DFT results

- MgZnSe2 (P-4m2), Na on Mg's site, an ordered alloy: r²SCAN+rVV10 distance from the Na atom to its nearest neighbour, Se (charge +1) 2.71 Å, displacement of the Na atom from the lattice site (charge +1) 1.93 Å, distance from the Na atom to its nearest neighbour, Se (charge 0) 2.68 Å, displacement of the Na atom from the lattice site (charge 0) 0.13 Å